{"compound": "bare alpha-Al2O3 (0001)", "system": "Ga atom (bonded to 3 C, and to O of the surface) of intact adsorbed GaEt3, surface coverage 0.73 nm⁻²", "method": "r2SCAN+rVV10", "remark": "at best metastable, as a reacted form is lower", "min. Ga-C bond distance [Å]": 1.99, "largest bonded Ga–C distance [Å]": 2.29, "r(Ga_ads–O_surf) [Å]": 2.02, "height above the topmost non-hydrogen atom of the adsorbate-free surface [Å]": 1.8}